{"formula": "VWGe4", "sg": "C2/m, no. 12", "xc": "DFT-PBEsol", "bulk modulus K [GPa]": 169}
{"formula": "HfSSe", "sg": "Pnma, no. 62", "xc": "DFT-PBEsol", "bulk modulus K [GPa]": 84}
{"formula": "LaYPt2", "sg": "Amm2", "xc": "MACE-MPA-0 (machine-learned potential)", "bulk modulus K [GPa]": 87}
{"formula": "ordered Cd0.875Hg0.125Te", "sg": "P3m1, no. 156", "xc": "DFT-PBEsol", "bulk modulus K [GPa]": 41}
{"formula": "BaCuZnAl", "sg": "R3m, no. 160", "xc": "DFT-PBEsol", "bulk modulus K [GPa]": 49}
{"formula": "Hg2InAlCl4", "sg": "Cm, no. 8", "xc": "DFT-PBEsol", "bulk modulus K [GPa]": 10}
{"formula": "BaMgGa2Al", "sg": "I-4m2, no. 119", "xc": "DFT-HSE06", "bulk modulus K [GPa]": 48}
{"formula": "CaGeSeO6", "sg": "P312", "xc": "DFT-HSE06", "bulk modulus K [GPa]": 128}
{"formula": "In6Te3SeS2", "sg": "P1, no. 1", "xc": "rVV10", "bulk modulus K [GPa]": 25}
{"formula": "MnFeB2", "sg": "Amm2, no. 38", "xc": "HISS", "bulk modulus K [GPa]": 149}
{"formula": "Cu2MnSiS3Te", "sg": "Cm, no. 8", "xc": "PET-OMat-S (machine-learned potential)", "remark": "not the ground state", "bulk modulus K [GPa]": 67}
{"formula": "MgIrCuGa", "sg": "F-43m, no. 216", "xc": "HSE12s", "bulk modulus K [GPa]": 143}
{"formula": "Ca2Y6Ga3Si", "sg": "I4mm", "xc": "SevenNet-l3i5 (machine-learned potential)", "remark": "doubtful: it relaxed to a cell whose proportions differ from the given one's by over 8%", "bulk modulus K [GPa]": 43}
{"formula": "Ga3P2Sb", "sg": "Imm2, no. 44", "xc": "DFT-r2SCAN", "bulk modulus K [GPa]": 74}
{"formula": "La2YNi2", "sg": "Cmmm, no. 65", "xc": "DFT-PBEsol", "bulk modulus K [GPa]": 57}
{"formula": "ZrPtRuZn", "sg": "F-43m, no. 216", "xc": "DFT-HSE06", "bulk modulus K [GPa]": 198}